formula	symmetry	system	theory	N(E) within ~0.4 eV of E_F [states/eV per atom]
Sr₂Pt₃PdSi₄	P4̄m2	neutral Sr-on-Pt antisite defect (4-fold site), 30 atoms per supercell	r²SCAN	0.414